Calculated properties

WMo₃N₂ (space group Imm2)
functional: DFT-PBEsol
density of states within about 0.2 eV of the Fermi level: 0.542 states/eV per atom

Sc2AlInGa2N6 (space group C2)
functional: DFT (LDA)
density: 6.218 g/cm³
mean distance to the nearest neighbour: 2.087 Å
lattice constant a: 5.335 Å
lattice constant b: 9.230 Å
lattice constant c: 5.263 Å
β of the conventional cell: 110.3 °